DFT results

Q: What does DFT-LDA give for an AbA BaB AbA-stacked MoSe<sub>2</sub>/WSe<sub>2</sub>/MoSe<sub>2</sub> heterotrilayer (registry given bottom first, anions in caps, strained to a shared lattice constant a) (remark: not checked against measurements)?
A: The vdW gap d<sub>vdW</sub> between layers 1 and 2 from the bottom (atomic plane to atomic plane) is 3.060 Å and the vdW gap d<sub>vdW</sub> between layers 2 and 3 from the bottom (atomic plane to atomic plane) is 3.060 Å.

Task: estimate the r2SCAN+rVV10 result for a 5-layer stack of BN in Ab Ca Bc Ca Ab stacking (stacking order: bottom → top, anions: uppercase).
Answer: vdW gap d<sub>vdW</sub> between layers 1 and 2 from the bottom (atomic plane to atomic plane) 3.277 Å, vdW gap d<sub>vdW</sub> between layers 2 and 3 from the bottom (atomic plane to atomic plane) 3.261 Å, vdW gap d<sub>vdW</sub> between layers 3 and 4 from the bottom (atomic plane to atomic plane) 3.261 Å and vdW gap d<sub>vdW</sub> between layers 4 and 5 from the bottom (atomic plane to atomic plane) 3.277 Å

Q: What does r2SCAN+rVV10 give for a stack of α-In2Se3 (fourfold side up), α-In2Se3 (fourfold side down) and α-In2Se3 (fourfold side down) (bottom to top) in AcBbA BcCaB CaAbC stacking (sites lettered from the bottom, anions in capitals) (remark: not checked against measurements; rough, as the gap is nearly or fully closed)?
A: The vdW gap d<sub>vdW</sub> between layers 1 and 2 from the bottom (atomic plane to atomic plane) is 3.128 Å and the vdW gap d<sub>vdW</sub> between layers 2 and 3 from the bottom (atomic plane to atomic plane) is 3.058 Å.

Q: What does rev-vdW-DF2 give for a 3-layer H-MoTe<sub>2</sub> slab in the AbA/BaB/AbA configuration (stacking order: bottom → top, anions: uppercase) (remark: not checked against measurements)?
A: The vdW gap d<sub>vdW</sub> between layers 1 and 2 from the bottom (atomic plane to atomic plane) is 3.405 Å and the vdW gap d<sub>vdW</sub> between layers 2 and 3 from the bottom (atomic plane to atomic plane) is 3.405 Å.

Task: estimate the r2SCAN+rVV10 result for multilayer WSe<sub>2</sub> (N = 5) with layer sequence AbA BcB AbA BaB AcA (stacking order: bottom → top, anions: uppercase).
Answer: vdW gap d<sub>vdW</sub> between layers 1 and 2 from the bottom (atomic plane to atomic plane) 3.278 Å, vdW gap d<sub>vdW</sub> between layers 2 and 3 from the bottom (atomic plane to atomic plane) 3.271 Å, vdW gap d<sub>vdW</sub> between layers 3 and 4 from the bottom (atomic plane to atomic plane) 3.259 Å and vdW gap d<sub>vdW</sub> between layers 4 and 5 from the bottom (atomic plane to atomic plane) 3.279 Å

Task: estimate the r2SCAN+rVV10 result for a 3-layer stack of MoSi2N4 in AbBcBbA BaAcAaB AbBcBbA stacking (stacking order: bottom → top, anions: uppercase).
Answer: vdW gap d<sub>vdW</sub> between layers 1 and 2 from the bottom (atomic plane to atomic plane) 2.897 Å and vdW gap d<sub>vdW</sub> between layers 2 and 3 from the bottom (atomic plane to atomic plane) 2.897 Å

Task: estimate the rev-vdW-DF2 result for multilayer WS<sub>2</sub> (N = 4, layer sequence AbA CaC AcA CaC) (stacking order: bottom → top, anions: uppercase) (remark: not checked against measurements).
Answer: vdW gap d<sub>vdW</sub> between layers 1 and 2 from the bottom (atomic plane to atomic plane) 3.052 Å, vdW gap d<sub>vdW</sub> between layers 2 and 3 from the bottom (atomic plane to atomic plane) 3.055 Å and vdW gap d<sub>vdW</sub> between layers 3 and 4 from the bottom (atomic plane to atomic plane) 3.056 Å

Task: estimate the DFT-LDA result for 3-layer MoSe<sub>2</sub> with AbA BaB AbA stacking (stacking order: bottom → top, anions: uppercase) (remark: not checked against measurements).
Answer: vdW gap d<sub>vdW</sub> between layers 1 and 2 from the bottom (atomic plane to atomic plane) 3.051 Å and vdW gap d<sub>vdW</sub> between layers 2 and 3 from the bottom (atomic plane to atomic plane) 3.051 Å

Q: What does DFT-LDA give for monolayer WS<sub>2</sub> on bilayer MoS<sub>2</sub> in the AbA CaC AbA stacking configuration (registry given bottom first, anions in caps, strained to a shared lattice constant a) (remark: not checked against measurements)?
A: The vdW gap d<sub>vdW</sub> between layers 1 and 2 from the bottom (atomic plane to atomic plane) is 2.894 Å and the vdW gap d<sub>vdW</sub> between layers 2 and 3 from the bottom (atomic plane to atomic plane) is 2.926 Å.

Task: estimate the optB86b-vdW result for a 5-layer stack of MoS2 in AbA BaB CbC BaB AbA stacking (stacking order: bottom → top, anions: uppercase) (remark: not checked against measurements).
Answer: vdW gap d<sub>vdW</sub> between layers 1 and 2 from the bottom (atomic plane to atomic plane) 3.059 Å, vdW gap d<sub>vdW</sub> between layers 2 and 3 from the bottom (atomic plane to atomic plane) 3.038 Å, vdW gap d<sub>vdW</sub> between layers 3 and 4 from the bottom (atomic plane to atomic plane) 3.038 Å and vdW gap d<sub>vdW</sub> between layers 4 and 5 from the bottom (atomic plane to atomic plane) 3.059 Å

Q: What does rev-vdW-DF2 give for a 4-layer stack of InSe in AbbA BccB CaaC AccA stacking (stacking order: bottom → top, anions: uppercase) (remark: not checked against measurements)?
A: The vdW gap d<sub>vdW</sub> between layers 1 and 2 from the bottom (atomic plane to atomic plane) is 3.009 Å, the vdW gap d<sub>vdW</sub> between layers 2 and 3 from the bottom (atomic plane to atomic plane) is 3.004 Å and the vdW gap d<sub>vdW</sub> between layers 3 and 4 from the bottom (atomic plane to atomic plane) is 3.080 Å.

Task: estimate the DFT-LDA result for a 3-layer stack of GaS in AbbA BccB CbbC stacking (stacking order: bottom → top, anions: uppercase) (remark: not checked against measurements).
Answer: vdW gap d<sub>vdW</sub> between layers 1 and 2 from the bottom (atomic plane to atomic plane) 3.009 Å and vdW gap d<sub>vdW</sub> between layers 2 and 3 from the bottom (atomic plane to atomic plane) 3.054 Å

Task: estimate the optB86b-vdW result for a 3-layer stack of WSi2N4 in AbBcBbA CaAbAaC AbBcBbA stacking (stacking order: bottom → top, anions: uppercase) (remark: not checked against measurements).
Answer: vdW gap d<sub>vdW</sub> between layers 1 and 2 from the bottom (atomic plane to atomic plane) 2.989 Å and vdW gap d<sub>vdW</sub> between layers 2 and 3 from the bottom (atomic plane to atomic plane) 2.989 Å

Task: estimate the r2SCAN+rVV10 result for a 3-layer stack of GaSe in AbbA CaaC AccA stacking (stacking order: bottom → top, anions: uppercase).
Answer: vdW gap d<sub>vdW</sub> between layers 1 and 2 from the bottom (atomic plane to atomic plane) 3.296 Å and vdW gap d<sub>vdW</sub> between layers 2 and 3 from the bottom (atomic plane to atomic plane) 3.327 Å